Computed values

CdGa4As4Se [R3m] / PET-OMat-S+D3(BJ) (machine-learned potential) / E_f: -0.3 eV per atom